First-principles data

Q: What does SCAN+rVV10 give for LiGe2 (R-3m)?
A: The D(E) averaged from about 0.2 eV below to about 0.2 eV above EF is 0.334 states/eV per atom and the Fermi velocity averaged over the Fermi surface is 7.089 10⁵ m/s.

Task: estimate the SevenNet-l3i5 (machine-learned potential) result for Ni3ZrGe2Si2 (Pm).
Answer: modulus of rigidity (Hill average) 44.29 GPa, isotropic Young's modulus in the Voigt–Reuss–Hill (VRH) scheme 118.0 GPa, νH 0.333, longitudinal wave speed cL in a polycrystal 5.126 km s⁻¹, polycrystalline shear wave velocity 2.568 km s⁻¹ and Debye temperature from elastic constants 351.8 K

Task: estimate the TASK result for FeInB2O6 (R-3) (uud state).
Answer: magnetization M 0.2 μB/atom

Q: What does LDA give for Zn2YAl (Fm-3m) (remark: without LO-TO splitting)?
A: The top zone-centre optical mode is 213 cm^-1.

Q: What does PET-MAD-S 1.6 (machine-learned potential) give for SnMg3Se2Te2 (R3m) (+1.2% (11-20) biaxial strain)?
A: The ΔE vs. the undeformed cell is 2.111 meV per atom and the mean in-plane stress σ∥ (positive = tensile) is 1.127 GPa.

Q: What does r²SCAN give for CsRbIn2Br4 (C2) (C2 order with 67% unlike pairs)?
A: The energy relative to the C2 ordering with 100% unlike pairs is -2.934 meV per atom.

Task: estimate the SCAN result for TiSc3O (Pm-3m) (using the Sc3SnO cell parameters).
Answer: D(E) averaged from about 0.2 eV below to about 0.2 eV above EF 0.821 states/eV per atom and spin polarization near the Fermi level -35.45 %

Q: What does HSE06 give for ZnLiSeH (R-3m)?
A: The CBM effective mass is 0.53 m0.